First-principles data

According to PET-MAD-S 1.6+D3(BJ) (machine-learned potential), InB2AlP4 [Amm2] (-1% uniaxial strain along [001]) has a softest optical mode frequency at q = 0 (negative if unstable) of 68.55 cm^-1.
According to PBEsol, Mn2O3 [Cmcm, #63] has a net magnetization of 1.51 Bohr magnetons per atom.
At the PET-MAD-S 1.6 (machine-learned potential) level, Si [C2/m, #12] (+3.6% uniaxial strain along [100]) shows a strain energy per atom of 10.07 meV/atom and a uniaxial stress (tension positive) of 4.242 GPa.
According to rVV10, CrSe2 [P-3m1, #164] has a DOS within ~0.2 eV of EF of 0.600 states/eV per atom, an average vF of 3.675 10⁵ m/s, an electron spin polarization in an energy window around EF of 66.71 % and a largest single-site spin moment (m_max) of 2.418 μ_B.
At the r2SCAN+D3(BJ) level, TiSiO4 [Cmmm, #65] shows a volume of 9.0 Å3/atom.
At the PBEsol level, CeRhZn2In3 [P-4m2] shows a crystal density of 8.150 g/cm³, an average nearest-neighbor distance of 2.786 Å, a lattice constant a of 4.523 Å, a unit-cell parameter c of 7.152 Å and an average nearest-neighbor distance at the 11-coordinate Zn site of 3.038 Å.
At the PBEsol level, HfMoNb2N4 [Pmm2, #25] (on the lattice of HfZrNb2N4) shows an average nearest-neighbor distance of 2.213 Å and an average nearest-neighbor distance at the 6-coordinate Mo site of 2.217 Å.
According to PET-OMAD-S (machine-learned potential), ZrTiGe2 [P-6m2, #187] has an elastic tensor component C44 of 101.8 GPa, a Poisson's ratio from the Hill-averaged bulk and shear moduli of 0.285, an aggregate compressional wave velocity VP of 5.557 km/s, a speed of sound (shear waves, polycrystal) of 3.048 km/s and a Debye temperature from elastic constants of 383.2 K.
At the PBEsol level, Al3As2Sb [P3m1, #156] (on the lattice of Al3P2Sb) shows a modulus of rigidity (Hill average) of 34.32 GPa, an E_Hill of 91.06 GPa, an elastic tensor component C11 of 140.6 GPa, an elastic tensor component C12 of 63.47 GPa and an elastic tensor component C13 of 56.63 GPa.
According to PBEsol, Pb2SSe [P2/m, #10] (+1% biaxial strain in the (010) plane) (remark: without LO-TO splitting) has a top zone-centre optical mode of 207 cm^-1.
According to PET-OMat-S (machine-learned potential), CoNiAl3 [R3m] has a formation energy of -0.07 eV/atom.
According to PBEsol, Ti3MoAl8 [Imm2, #44] (-3% uniaxial strain along [100], other dimensions held) has a DOS within ~0.4 eV of EF of 0.538 states/eV per atom, a strain energy per atom of 8.479 meV/atom and a uniaxial stress (tension positive) of -6.001 GPa.
At the HSE06 level, BaHfS3 [P3m1] shows a calculated minimum vertical band gap of 2.529 eV.
At the LDA level, a 2D form of Al2SeS (+2% biaxial strain in its plane) shows a mh* (harmonic average over directions) of 2.381 mₑ, a strain energy per atom of 6.674 meV/atom and an average in-plane stress (tensile positive) of 1.950 N/m.
According to PET-OMat-S (machine-learned potential), TiWRu2 [P4/mmm] has a volume of 14.8 Å3/atom.
According to HSE06@PBE, RbNbO3 [Amm2, #38] (on the lattice of KNbO3) has a calculated minimum vertical band gap of 4.423 eV.